DFT results

r²SCAN gives a Zn atom (bonded to 4 O; 3.09 Å from the defect) at an O vacancy holding one H (charge -1; as H on metal; the missing O was bonded to 2 Ga and 1 Zn; nearest metals Ga at 1.8 Å, Zn at 2.0 Å, Ga at 2.8 Å, Zn at 3.1 Å and Zn at 3.6 Å) in low-density non-crystalline InGaZnO₄ (mass density 5.24 g/cm³) (remark: such values missed their lab check; a learned potential made the glass; it may ionize in a larger cell; metals trap two of the electrons, and in HSE06 such forms are almost never as stable as charge +1) a quadrupole coupling C_Q of ⁶⁷Zn of 37.7 MHz and a field-gradient asymmetry η of 0.59.